DFT results

When orthorhombic CdRbAs (space group Pnma, no. 62) is calculated with r2SCAN+rVV10, the magnetic moment is 0.0 μB/atom.
When cubic Ba₂LiNaF₆ (space group Fm3̄m, no. 225) is calculated with r2SCAN, the magnetic moment is 0.0 μB/atom.
When trigonal MgSO₄ (space group P3₁21, no. 152) is calculated with PBE, the magnetic moment is 0.0 μB/atom.
When ArKTeF7 (space group Cmcm) is calculated with r2SCAN, the magnetic moment is 0.0 μB/atom.
When KBaSb (space group P63/mmc) is calculated with r2SCAN, the magnetic moment is 0.0 μB/atom.
We ran r2SCAN+rVV10 on monoclinic BePt₂Ti₂Si (space group P2₁/m, no. 11) (remark: the magnetic order is undecided) and found that its magnetic moment is 0.0 μB/atom.
We ran HSE06+D3 on orthorhombic Lu₂PbSe₄ (space group Cmc2₁, no. 36) and found that its magnetic moment is 0.0 μB/atom.
We ran r2SCAN+U on monoclinic MnCO₃ (space group P2/c, no. 13) and found that its magnetic moment is 0.0 μB/atom.
When PbFCl-type BaClF is calculated with r2SCAN, the magnetic moment is 0.0 μB/atom.
When tetragonal FeZr₂Sc₆ (space group I4/mmm, no. 139) is calculated with PBEsol, the magnetic moment is 0.0 μB/atom.
We ran r2SCAN+rVV10 on RbBrF2 (space group I4/mcm) and found that its magnetic moment is 0.0 μB/atom.
We ran PBEsol on tetragonal RhMgGe (space group P4/nmm, no. 129) and found that its magnetic moment is 0.0 μB/atom.